{"formula": "TiAgSn", "sg": "P6₃/mmc, no. 194", "xc": "r²SCAN", "ρ_0 × λ (∥ c) [10⁻¹⁶ Ω m²]": 12.08}
{"formula": "Mg2PbZnSe4", "sg": "I-42m", "xc": "r²SCAN", "remark": "without LO-TO splitting", "highest optical phonon frequency at Γ [cm⁻¹]": 269}
{"formula": "InS", "sg": "R3̄m, no. 166", "case": "[112̄0], [0001] shear strain component = +3%", "xc": "r2SCAN+D3(BJ)", "lowest ω_opt(Γ) (< 0 if imaginary) [cm⁻¹]": 47.17}
{"formula": "Pb6SSe5", "sg": "C2/m", "case": "-0.5% biaxial strain in the (100) plane", "xc": "r²SCAN", "theoretical bandgap [eV]": 0.6}
{"formula": "wurtzite InN", "sg": "P63mc", "case": "-2.4% uniaxial strain along [11-20], other dimensions held", "xc": "PET-MAD-S 1.6 (machine-learned potential)", "lowest ω_opt(Γ) (< 0 if imaginary) [cm⁻¹]": 82.70}
{"formula": "BaMg3La2", "sg": "P4/mmm", "case": "-3% uniaxial strain along [110]", "xc": "r²SCAN", "lattice constant a [Å]": 3.993, "lattice constant c [Å]": 12.82, "density [g/cm3]": 3.965, "average nearest-neighbor distance ⟨d_NN⟩ [Å]": 3.465, "minimum distance from Mg to its nearest neighbors [Å]": 3.396, "distance from Mg to its farthest first-shell neighbor [Å]": 3.993}
{"formula": "NaSbSe₂", "sg": "R3̄m, no. 166", "case": "(112̄0) plane strained biaxially by +1.5%, remaining dimensions unchanged", "xc": "PBEsol+D3(BJ)", "energy relative to the unstrained structure [meV/atom]": 3.485, "average of the two in-plane principal stresses (tension taken as positive) [GPa]": 1.451}
{"formula": "HfV₂C₂", "sg": "Immm, no. 71", "xc": "MS-B86bl", "density of electronic states g(E) within roughly 0.4 eV on either side of the Fermi level [states/eV per atom]": 0.370}
{"formula": "HfSeH₂", "sg": "R3m, no. 160", "xc": "PBEsol", "remark": "doubtful", "theoretical minimum direct band gap [eV]": 0.620}
{"formula": "Cs₂NaInBr₂Cl₄", "sg": "I4/mmm, no. 139", "xc": "LDA", "theoretical bandgap [eV]": 2.4}
{"formula": "Sc₄Ga₇Si", "sg": "Cm, no. 8", "xc": "r2SCAN+D3(BJ)", "heat of formation [eV atom⁻¹]": -0.5}
{"formula": "RbMnSe₂", "sg": "I4̄m2, no. 119", "xc": "r²SCAN", "lowest ω_opt(Γ) (< 0 if imaginary) [cm⁻¹]": 74.41}